{"compound": "bare W(110)", "system": "reaction C8H18O3P* + H2O → OctPO3H2 + OH* at a full inhibitor layer of octylphosphonic acid (bound by OctPO3H2 → PC8H18O3* + ½ H2; 5.4 per nm²), 1.48 nm² cell, gas at 10 Pa", "method": "transition-state theory on r2SCAN+rVV10", "remark": "this method missed its lab check on layers' densities and losses; the loss may only thin the layer; with estimated vibrations", "log10(net TOF / s⁻¹) at 150 °C, without competing reactions": -16.0, "log10(net TOF / s⁻¹) at 250 °C, without competing reactions": -10.7, "log10(net TOF / s⁻¹) at 350 °C, without competing reactions": -7.1, "log10(net TOF / s⁻¹) at 450 °C, without competing reactions": -4.5}
{"compound": "amorphous HfO₂ with 6.7×10¹⁴ OH/cm²", "system": "reaction OctPO3H2* → OctPO3H2 at a full inhibitor layer of octylphosphonic acid (bound by OctPO3H2 + OH* → PC8H17O3* + H* + H2O; 5.0 per nm²), A = 1.19 nm² per cell", "method": "transition-state theory on optB88-vdW//r2SCAN+rVV10", "remark": "r2SCAN+rVV10 missed its lab check on layers' densities and losses; from a constrained structure, not a true saddle; one patch of a glass that a learned potential made; the loss may only thin the layer; with estimated vibrations", "log10(net TOF / s⁻¹) at 150 °C, without competing reactions": -8.0, "log10(net TOF / s⁻¹) at 250 °C, without competing reactions": -2.0, "log10(net TOF / s⁻¹) at 350 °C, without competing reactions": 2.1, "log10(net TOF / s⁻¹) at 450 °C, without competing reactions": 5.0}
{"compound": "bare Ru(0001)", "system": "reaction C8H10N* + H2 → PhNMe2 + H* at a full inhibitor layer of N,N-dimethylaniline (bound by PhNMe2 → C8H10N* + ½ H2; 1.9 per nm²), 1.57 nm² cell, gas at 10 Pa", "method": "transition-state theory on optB88-vdW//r2SCAN+rVV10", "remark": "r2SCAN+rVV10 missed its lab check on layers' densities and losses; a lower path may exist; the loss may only thin the layer; the saddle may be that of another motion", "log10(net TOF / s⁻¹) at 150 °C, without competing reactions": -7.3, "log10(net TOF / s⁻¹) at 250 °C, without competing reactions": -4.0, "log10(net TOF / s⁻¹) at 350 °C, without competing reactions": -1.9, "log10(net TOF / s⁻¹) at 450 °C, without competing reactions": -0.6}
{"compound": "amorphous SiO2 with 4.1 OH per nm²", "system": "reaction O-H* + NiCp2 → O-Ni(C5H5)* + CpH (NiCp2 = bis(cyclopentadienyl)nickel) at a full inhibitor layer of (dimethylamino)trimethylsilane (bound by SiMe3(NMe2) + H* → SiC3H9* + C2H7N; 2.8 per nm²), less one molecule per cell,, 1.45 nm² cell, gas at 10 Pa", "method": "transition-state theory on ωB97M-V//r2SCAN+rVV10", "remark": "not checked against measurements; one patch of a glass that a learned potential made; the slab has a lower form; with estimated vibrations", "log10(net TOF / s⁻¹) at 150 °C, without competing reactions": -7.0, "log10(net TOF / s⁻¹) at 250 °C, without competing reactions": -5.8, "log10(net TOF / s⁻¹) at 350 °C, without competing reactions": -4.9}
{"compound": "clean Cu(111)", "system": "reaction Ru(chd)(CO)3 → Ru(chd)(CO)2* + CO* (Ru(chd)(CO)3 = tricarbonyl(1,3-cyclohexadiene)ruthenium) at a full inhibitor layer of acetylacetone (enol) (bound by Hacac → C5H7O2* + ½ H2; 2.7 per nm²), less one molecule per cell,, at a gas pressure of 10 Pa, in a 1.48 nm² simulation cell", "method": "transition-state theory on optB88-vdW//r2SCAN+rVV10", "remark": "not checked against measurements; the inhibitors move aside, over an unknown barrier; the product can fall back, so it assumes a further step that takes 1 s; with estimated vibrations", "log10(net TOF / s⁻¹) at 150 °C, without competing reactions": -0.3, "log10(net TOF / s⁻¹) at 250 °C, without competing reactions": -2.8, "log10(net TOF / s⁻¹) at 350 °C, without competing reactions": -4.7}
{"compound": "bare TiN(100) surface", "system": "reaction [C6H5N]H* + NiCp2 → [C6H5N]Ni(C5H5)* + CpH (NiCp2 = bis(cyclopentadienyl)nickel) at a full inhibitor layer of aniline (bound by aniline → C6H6N* + ½ H2; 4.5 per nm²), less one molecule per cell,, at a gas pressure of 10 Pa, in a 1.78 nm² simulation cell", "method": "transition-state theory on rev-vdW-DF2//r2SCAN+rVV10", "remark": "not checked against measurements; a spectator ligand has slipped on or left its metal; with estimated vibrations", "log10(net TOF / s⁻¹) at 150 °C, without competing reactions": -29.3, "log10(net TOF / s⁻¹) at 250 °C, without competing reactions": -23.7, "log10(net TOF / s⁻¹) at 350 °C, without competing reactions": -19.8}
{"compound": "bare CoSi₂(111) slab with a Si-Co-Si top trilayer", "system": "reaction Hf(NMe2)4 → Hf(NMe2)3* + NMe2* (Hf(NMe2)4 = tetrakis(dimethylamido)hafnium) at a full inhibitor layer of aniline (bound by aniline → C6H6N* + H*; 3.6 per nm²), at a gas pressure of 10 Pa, in a 1.10 nm² simulation cell", "method": "transition-state theory on r2SCAN+rVV10", "remark": "not checked against measurements; a surface atom is drawn up, over an unknown barrier; from a constrained structure, not a true saddle; the final products' energy is unknown; with estimated vibrations", "log10(net TOF / s⁻¹) at 150 °C, without competing reactions": -40.6, "log10(net TOF / s⁻¹) at 250 °C, without competing reactions": -34.4, "log10(net TOF / s⁻¹) at 350 °C, without competing reactions": -30.1}
{"compound": "bare WC(0001), ending in W", "system": "reaction Mo(CO)6 → MoC4O4* + CO* + CO*, 0.88 nm² cell, gas at 10 Pa", "method": "transition-state theory on rev-vdW-DF2//r2SCAN+rVV10", "remark": "this method missed its lab check on sticking probabilities; a higher saddle may lie on the way; an upper limit; no saddle was found; other bonds change too", "log10(net TOF / s⁻¹) at 150 °C, without competing reactions": 4.2, "log10(net TOF / s⁻¹) at 250 °C, without competing reactions": 4.2, "log10(net TOF / s⁻¹) at 350 °C, without competing reactions": 4.1, "log10(net TOF / s⁻¹) at 450 °C, without competing reactions": 4.1}
{"compound": "bare Mo(110)", "system": "reaction MoF6 → MoF4* + F* + F* at a full inhibitor layer of acetylacetone (enol) (bound by Hacac → C5H7O2* + ½ H2; 3.3 per nm²), 1.54 nm² cell, gas at 10 Pa", "method": "transition-state theory on rev-vdW-DF2//r2SCAN+rVV10", "remark": "not checked against measurements; each molecule is taken to wait as the bound ion; the adsorbed precursor is ionized, so this holds only at about one per cell; the inhibitors move aside, over an unknown barrier; the product can fall back, so it assumes a further step that takes 1 s; with estimated vibrations", "log10(net TOF / s⁻¹) at 250 °C, without competing reactions": -7.7, "log10(net TOF / s⁻¹) at 400 °C, without competing reactions": -8.0, "log10(net TOF / s⁻¹) at 550 °C, without competing reactions": -8.8}
{"compound": "amorphous MoO3 with 4.1 OH per nm² (a model of molybdenum's native oxide), carrying the product of Mo(MeCp)(CO)2(NO) → Mo(MeCp)(CO)(NO)* + CO", "system": "reaction Mo(MeCp)(CO)(NO)* + H2 → MoH(MeCp)(CO)(NO)* + H* (with that H on an atom that held the fragment, with further changes of bonds), at a gas pressure of 10 Pa, in a 1.46 nm² simulation cell", "method": "transition-state theory on rev-vdW-DF2//r2SCAN+rVV10", "remark": "not checked against measurements; a spin crossing wasn't calculated; one patch of a glass that a learned potential made; other bonds change too; the precursor's own reaction is doubtful; the product can fall back, so it assumes a further step that takes 1 s", "log10(net TOF / s⁻¹) at 150 °C, without competing reactions": -10.1, "log10(net TOF / s⁻¹) at 250 °C, without competing reactions": -10.3, "log10(net TOF / s⁻¹) at 350 °C, without competing reactions": -10.4, "log10(net TOF / s⁻¹) at 450 °C, without competing reactions": -10.5}
{"compound": "hydroxylated hexagonal La₂O₃(0001) (10.0 OH/nm²)", "system": "reaction O-H* + HfCl4 → O-HfCl3* + HCl at a full inhibitor layer of butanethiol (bound by BuSH + OH* → C4H9S* + H2O; 5.8 per nm²), less one molecule per cell,, at a gas pressure of 10 Pa, in a 1.20 nm² simulation cell", "method": "transition-state theory on rev-vdW-DF2//r2SCAN+rVV10", "remark": "not checked against measurements; from a constrained structure, not a true saddle; the separated products may be too high; the slab has a lower form; the surface has many forms, and lower ones may exist; the true top may be higher; with estimated vibrations", "log10(net TOF / s⁻¹) at 150 °C, without competing reactions": -3.7, "log10(net TOF / s⁻¹) at 250 °C, without competing reactions": -3.0, "log10(net TOF / s⁻¹) at 350 °C, without competing reactions": -2.6}
{"compound": "amorphous Al₂O₃ with 7.2×10¹⁴ OH/cm²", "system": "reaction Ru(acac)2(CO)2 → Ru(acac)2(CO)* + CO (Ru(acac)2(CO)2 = bis(acetylacetonato)dicarbonylruthenium), at a gas pressure of 10 Pa, in a 2.22 nm² simulation cell", "method": "transition-state theory on r2SCAN+rVV10", "remark": "this method missed its lab check on sticking probabilities; a higher saddle may lie on the way; an unconfirmed saddle; an upper limit; one patch of a glass that a learned potential made; the slab has a lower form; with estimated vibrations", "log10(net TOF / s⁻¹) at 150 °C, without competing reactions": -11.4, "log10(net TOF / s⁻¹) at 250 °C, without competing reactions": -9.7, "log10(net TOF / s⁻¹) at 350 °C, without competing reactions": -8.7, "log10(net TOF / s⁻¹) at 450 °C, without competing reactions": -7.9}
{"compound": "OH-terminated a-WO₃ (4.1 OH/nm²) as a model for tungsten native oxide", "system": "reaction O-H* + HfCl4 → O-HfCl3* + HCl at a full inhibitor layer of 3-hexyne (bound by hexyne + H* → C6H11*; 2.7 per nm²), at a gas pressure of 10 Pa, in a 1.46 nm² simulation cell", "method": "transition-state theory on optB88-vdW//r2SCAN+rVV10", "remark": "not checked against measurements; from a constrained structure, not a true saddle; one patch of a glass that a learned potential made; the products lie above the transition state; the separated products may be too high; with estimated vibrations", "log10(net TOF / s⁻¹) at 150 °C, without competing reactions": -6.4, "log10(net TOF / s⁻¹) at 250 °C, without competing reactions": -5.1, "log10(net TOF / s⁻¹) at 350 °C, without competing reactions": -4.3}
{"compound": "hydroxylated monoclinic ZrO2(-111), with 4.5 bridging OH per nm², carrying the product of O-H* + Ru(cymene)(chd) → O-Ru(cymene)(chd·H)*", "system": "reaction Ru(cymene)(chd·H)* + H2 → Ru(chd·H)(H2)* + cymene (with the co-reactant's H-H bond parted), at a gas pressure of 10 Pa, in a 1.33 nm² simulation cell", "method": "transition-state theory on r2SCAN+rVV10", "remark": "not checked against measurements; a higher saddle may lie on the way; a lower path may exist; the adsorbed product is no minimum; the saddle covers only part of the step", "log10(net TOF / s⁻¹) at 150 °C, without competing reactions": -12.7, "log10(net TOF / s⁻¹) at 250 °C, without competing reactions": -8.6, "log10(net TOF / s⁻¹) at 350 °C, without competing reactions": -5.8, "log10(net TOF / s⁻¹) at 450 °C, without competing reactions": -3.9}